optB88-vdW run on tetragonal Zn2SnSiAs4 [I-42m], (100)-oriented surface, 14.2 Å thick finished: ionization energy = 5.12 eV
PBEsol run on cubic RhAsS [P2_13], (001)-oriented surface, 8.6 Å thick finished: ionization energy = 5.02 eV
r2SCAN run on orthorhombic CaHOF [Pmn2_1], (100)-oriented surface, 10.6 Å thick finished: ionization energy = 6.06 eV
r2SCAN+D3(BJ) run on tetragonal RbLiWO4 [I-4], (100)-oriented surface, 11.5 Å thick finished: ionization energy = 7.15 eV
LDA run on wurtzite-stannite Cu2CdGeSe4, (010)-oriented surface, 13.7 Å thick finished: ionization energy = 5.05 eV
HISS run on tetragonal Ga4NPAs2 [I-42m], (100)-oriented surface, 5.3 Å thick finished: ionization energy = 5.35 eV
HSE03 run on orthorhombic MgZnS2 [Pmn2_1], (110)-oriented surface, 10.1 Å thick finished: ionization energy = 6.72 eV
HSE06 run on monoclinic IrSbAs [P2_1/c], (100)-oriented surface, 11.6 Å thick finished: ionization energy = 4.98 eV
r2SCAN+D3(BJ) run on monoclinic HfTe5 [Cm], atomically thin sheet, 3L (remark: doubtful) finished: ionization energy = 4.66 eV
HSE06 run on monoclinic Ag2CdSiSSe3 [Cm], (010)-oriented surface, 12.2 Å thick finished: ionization energy = 6.26 eV
LDA run on tetragonal Cs2NbSeCl5 [I4mm], (100)-oriented surface, 3.6 Å thick finished: ionization energy = 6.27 eV
PBEsol run on tetragonal Zn4O3S [I-42m], (100)-oriented surface, 9.6 Å thick finished: ionization energy = 4.88 eV
vdW-DF-C09 run on rhombohedral Cd4ZnO5 [R3m], (11-20)-oriented surface, 7.0 Å thick finished: ionization energy = 5.66 eV
TM run on AgAlTe2, (010)-cut slab, slab thickness ca. 9 Å, Miller indices {110} in the underlying cubic lattice, S substitution at the outermost Te positions finished: ionization energy = 5.81 eV
HSE06 run on NiBi2F8, Pb substituting for Bi in a sheet, 1 in 6 (remark: not the ground state) finished: ionization energy = 8.43 eV
HSE06 run on cubic CrAsTe [P2_13], (001)-oriented surface, 6.3 Å thick (remark: doubtful: the k-points may have missed a band edge, or a crossing of bands) finished: ionization energy = 5.28 eV